pristine (111) facet of Cu, ordered monolayer of the carboxylic acid C12H25NO2 (R-COOH → RCOO* + ½ H2, R = 11-aminoundecyl), 3.64 molecules per square nanometre, with 1 in the computational cell by optB88-vdW on rev-vdW-DF2 geometries (remark: not checked against measurements; noisy by about 0.05 eV) → work function of the uncoated surface 5.08 eV
β-trisilicon tetranitride in P63/m, no. 176, point defect N_i, total magnetic moment 1 μB for q = +2 and 0 μB for q = +1 by HISS (remark: such barriers missed their lab check, and real ones can be far lower) → classical capture barrier from the configuration-coordinate curves (hole capture at charge +1) 0.26 eV